compound  space group  case  theory  remark  result
Sn5GeS3Se3  -  sheet  PBE  -  ΔHf -0.38 eV atom⁻¹
In1 S2 Se2 Ta1  No. 6  sheet, 1 monolayer  HSE06  doubtful  ionization energy 6.05 eV